Calculations on H on Sb's site in Al2SbAs (P-4m2) (an ordered alloy) with DFT-HSE06 yield a distance from the H atom to its nearest neighbour, Al (charge +2) of 1.89 Å, a displacement of the H atom from the lattice site (charge +2) of 1.22 Å, a distance from the H atom to its nearest neighbour, Al (charge 0) of 1.86 Å and a displacement of the H atom from the lattice site (charge 0) of 1.41 Å.